We ran rev-vdW-DF2 on NH3/Pd(111), clean surface (coverage 0.95 per nm², intact) and found that its d_min(N_ads-Pd_surf) is 2.14 Å.